{"formula": "MoB-type WB", "xc": "r²SCAN+SOC", "remark": "not checked against measurements", "squared Drude plasma energy (along a) [eV²]": 37.9, "squared Drude plasma energy (along c) [eV²]": 22.6}